{"compound": "V6WSn", "space_group": "Pm-3", "system": "on the lattice of V6WGe", "method": "DFT-r2SCAN", "total EPC strength λ": 0.403, "mean free path of electrons at room temperature [nm]": 3.082}
{"compound": "Sr2AgAl", "space_group": "Fm-3m", "method": "DFT-r2SCAN", "total EPC strength λ": 0.467, "mean free path of electrons at room temperature [nm]": 4.447}
{"compound": "ZrIrRhNi", "space_group": "Pmmm", "method": "DFT-r2SCAN", "total EPC strength λ": 0.352, "mean free path of electrons at room temperature [nm]": 6.682}
{"compound": "ScLaZnIn", "space_group": "F-43m", "method": "DFT-r2SCAN", "total EPC strength λ": 0.448, "mean free path of electrons at room temperature [nm]": 3.547}
{"compound": "TaTiSi4", "space_group": "C2/m", "method": "DFT-PBEsol", "total EPC strength λ": 0.428, "mean free path of electrons at room temperature [nm]": 7.023}
{"compound": "Zr6C5", "space_group": "C2/m", "system": "at the lattice parameters of Ti6C5", "method": "DFT-PBEsol", "total EPC strength λ": 0.220, "mean free path of electrons at room temperature [nm]": 16.64}
{"compound": "L12 Cu3Al", "method": "DFT-r2SCAN", "total EPC strength λ": 0.280, "mean free path of electrons at room temperature [nm]": 18.68}
{"compound": "PtAlO4", "space_group": "Cmmm", "method": "DFT-r2SCAN", "total EPC strength λ": 0.122, "mean free path of electrons at room temperature [nm]": 15.66}